DFT results

We ran an independent-particle absorption spectrum (r2SCAN, shifted to HSE06's gap) on AgMoO2(AsO4) (Pna21) and found that its birefringence at 589 nm is 0.232, its optical constant n at 589 nm is 2.17 and its calculated energy of the absorption threshold above the fundamental gap is 0.14 eV.
We ran an independent-particle absorption spectrum (r2SCAN, shifted to HSE06's gap) on Hg4Sb4O5Br6 (P21/c) and found that its birefringence at 589 nm is 0.418, its optical constant n at 589 nm is 2.23 and its calculated energy of the absorption threshold above the fundamental gap is 0.01 eV.
We ran an independent-particle absorption spectrum (r2SCAN, shifted to HSE06's gap) on B2S3 (Cm, no. 8) and found that its birefringence at 589 nm is 0.623, its optical constant n at 589 nm is 2.08 and its calculated energy of the absorption threshold above the fundamental gap is 0.13 eV.
We ran an independent-particle absorption spectrum (r2SCAN, shifted to HSE06's gap) on Ta2MgO3N2 (Cmcm, no. 63) and found that its birefringence at 589 nm is 0.536, its optical constant n at 589 nm is 2.45 and its calculated energy of the absorption threshold above the fundamental gap is 0.19 eV.
When ScSCl (Pmmn) is calculated with an independent-particle absorption spectrum (r2SCAN, shifted to HSE06's gap), the birefringence at 589 nm is 0.317, the optical constant n at 589 nm is 2.31 and the calculated energy of the absorption threshold above the fundamental gap is 0.30 eV.
We ran an independent-particle absorption spectrum (r2SCAN, shifted to HSE06's gap) on Sn2GaHg3F9 (P-1, no. 2) and found that its birefringence at 589 nm is 0.919, its optical constant n at 589 nm is 2.26 and its calculated energy of the absorption threshold above the fundamental gap is 0.51 eV.
When Ba2MgMoO6 (Fm-3m) is calculated with an independent-particle absorption spectrum (r2SCAN, shifted to HSE06's gap), the birefringence at 589 nm is 0.000, the optical constant n at 589 nm is 2.29 and the calculated energy of the absorption threshold above the fundamental gap is 0.32 eV.
We ran an independent-particle absorption spectrum (r2SCAN, shifted to HSE06's gap) on TiHg3GeF10 (P2_1, no. 4) and found that its birefringence at 589 nm is 0.492, its optical constant n at 589 nm is 1.95 and its calculated energy of the absorption threshold above the fundamental gap is 0.07 eV.
We ran an independent-particle absorption spectrum (r2SCAN, shifted to HSE06's gap) on WSnO4 (P2_13, no. 198) and found that its birefringence at 589 nm is 0.000, its optical constant n at 589 nm is 2.12 and its calculated energy of the absorption threshold above the fundamental gap is 0.02 eV.
We ran r2SCAN on AuSbTe (C2/c, no. 15) (gap: own, wavelength: 589, thickness: 500) and found that its birefringence at 589 nm is 0.765.
We ran r2SCAN+rVV10 on AuCsSe (Cmcm, no. 63) (gap: own, wavelength: 589, thickness: 500) and found that its birefringence at 589 nm is 0.560.
We ran r2SCAN+rVV10 on GaTeI (Pnnm, no. 58) (gap: own, wavelength: 589, thickness: 500) and found that its birefringence at 589 nm is 0.543.